At the ωB97M-V/SMD//B3LYP-D4 level, the second transition structure along the aqueous reaction pathway for F⁻-mediated Si–Ge scission in SiGe modeled as a SiH2F-GeH3 cluster (3 further explicit waters, etchant at 1 mol/L, associative path; at this point: Si-O forms) shows a Wiberg bond index of the Si–Ge bond to the leaving group of 0.73, an IAO-derived charge of the silicon center of 1.16 e, a q_IAO(leaving Ge) of -0.01 e and a Wiberg bond order (WBO) of the forming silicon–oxygen bond of 0.17.

According to ωB97M-V/SMD//B3LYP-D4, the second transition state of Si-Ge bond breaking during aqueous etching of SiGe with HF (modeled by the Si(SiH3)2(OH)-GeH3 cluster) (3 further explicit waters, etchant at 1 mol/L, associative path; at this point: Si-Ge breaks) has a Wiberg bond index of the Si–Ge bond to the leaving group of 0.09, an IAO-derived charge of the silicon center of 1.09 e and a q_IAO(leaving Ge) of -0.36 e.

According to ωB97M-V/SMD//B3LYP-D4, the first intermediate in the aqueous cleavage of the Si-Ge bond of Si(OSiH3)3-GeH3 (a cluster model of SiGe under its native oxide) by HF2⁻ (3 further explicit waters, etchant at 1 mol/L, associative path; at this point: adduct) has a Wiberg bond index of the Si–Ge bond to the leaving group of 0.85, an IAO-derived charge of the silicon center of 1.57 e, a q_IAO(leaving Ge) of 0.11 e and a Si-F Wiberg bond order (new bond) of 0.42.

At the ωB97M-V/SMD//B3LYP-D4 level, the first transition state in the aqueous oxidation of the Si-Ge bond of Si(GeH3)2F-GeH3 (a cluster model of SiGe) by peracetic acid (3 further explicit waters, etchant at 1 mol/L, multistep oxidation; at this point: Si-O forms and H transfer) shows a Wiberg bond index of the Si–Ge bond to the leaving group of 0.95, an IAO-derived charge of the silicon center of 0.68 e, a q_IAO(leaving Ge) of 0.20 e and a Wiberg bond order (WBO) of the forming silicon–oxygen bond of 0.29.